the In0.3125Ga0.6875As0.75Sb0.25/InAs heterojunction (substrate: GaSb(001)) was studied in HSE06 + spin-orbit coupling, where its electron barrier from the first layer into the second layer equals -0.172 eV, its hole barrier from the first layer into the second layer equals 0.352 eV, its theoretical Eg(first layer) equals 0.0826 eV and its theoretical Eg(second layer) equals 0.263 eV.
Within a dielectric-dependent hybrid + spin-orbit coupling, the β-(Al0.375Ga0.625)2O3/β-(Al0.25Ga0.75)2O3 heterojunction (substrate: β-Al1.5Ga0.5O3(−201)) is found to have an electron barrier from the first layer into the second layer of -0.256 eV, a theoretical Eg(first layer) of 6.10 eV and a theoretical Eg(second layer) of 5.75 eV.
Within HSE06 + spin-orbit coupling, the InAs/InAsSb (18.75% Sb) heterojunction (substrate: GaSb(001)) is found to have an electron barrier from the first layer into the second layer of 0.0588 eV, a hole barrier from the first layer into the second layer of -0.211 eV, a theoretical Eg(first layer) of 0.263 eV and a theoretical Eg(second layer) of 0.111 eV.
the HgCdS (50% Hg)/Zn0.75Mg0.25S0.4375Te0.5625 heterojunction (substrate: InP(001)) was studied in HSE06 + spin-orbit coupling, where its electron barrier from the first layer into the second layer equals 1.58 eV, its hole barrier from the first layer into the second layer equals -0.562 eV, its theoretical Eg(first layer) equals 1.16 eV and its theoretical Eg(second layer) equals 2.17 eV.
Within HSE06 + spin-orbit coupling, Ge0.875Sn0.125/Ge0.9375Sn0.0625 on Ge(001) is found to have an electron barrier from the first layer into the second layer of 0.0355 eV, a hole barrier from the first layer into the second layer of 0.127 eV and a theoretical Eg(second layer) of 0.546 eV.
Within HSE06 + spin-orbit coupling, the InAs/In0.75Al0.0625Ga0.1875As0.875Sb0.125 heterojunction (substrate: InAs(001)) is found to have an electron barrier from the first layer into the second layer of 0.0888 eV, a hole barrier from the first layer into the second layer of -0.118 eV, a theoretical Eg(first layer) of 0.300 eV and a theoretical Eg(second layer) of 0.271 eV.
Within HSE06 + spin-orbit coupling, the ZnCdTe (31.25% Zn)/Zn0.3125Cd0.5Mg0.1875Se0.3125Te0.6875 heterojunction (substrate: Zn0.3125Cd0.5Mg0.1875Se0.3125Te0.6875(001)) is found to have an electron barrier from the first layer into the second layer of -0.160 eV, a hole barrier from the first layer into the second layer of 0.328 eV, a theoretical Eg(first layer) of 1.39 eV and a theoretical Eg(second layer) of 1.55 eV.
Within HSE06 + spin-orbit coupling, GaAs/In0.1875Al0.0625Ga0.75As0.5P0.5 on GaAs(001) is found to have an electron barrier from the first layer into the second layer of 0.150 eV, a hole barrier from the first layer into the second layer of 0.235 eV, a theoretical Eg(first layer) of 1.30 eV and a theoretical Eg(second layer) of 1.69 eV.
the Hg0.5625Zn0.4375S0.5Se0.5/HgZnS (50% Hg) heterojunction (substrate: Hg0.5625Zn0.4375S0.5Se0.5(110)) was studied in HSE06 + spin-orbit coupling, where its electron barrier from the first layer into the second layer equals 0.0464 eV, its hole barrier from the first layer into the second layer equals 0.259 eV, its theoretical Eg(first layer) equals 1.03 eV and its theoretical Eg(second layer) equals 1.33 eV.
Within a dielectric-dependent hybrid + spin-orbit coupling, the LaScO3/SrTiO3 heterojunction (substrate: GdScO3(001)) (remark: this method failed a lab check: barrier for electrons) is found to have an electron barrier from the first layer into the second layer of -2.54 eV.
Within HSE06 + spin-orbit coupling, the GaSb/AlAsSb (68.75% Sb) heterojunction (substrate: GaAs0.1875Sb0.8125(110)) is found to have an electron barrier from the first layer into the second layer of 0.157 eV, a hole barrier from the first layer into the second layer of 0.692 eV, a theoretical Eg(first layer) of 0.657 eV and a theoretical Eg(second layer) of 1.51 eV.
the MgSSe (6.25% Se)/Zn0.9375Mg0.0625S0.75Te0.25 heterojunction (substrate: GaAs(001)) was studied in HSE06 + spin-orbit coupling, where its electron barrier from the first layer into the second layer equals -0.465 eV, its hole barrier from the first layer into the second layer equals -1.63 eV, its theoretical Eg(first layer) equals 4.35 eV and its theoretical Eg(second layer) equals 2.25 eV.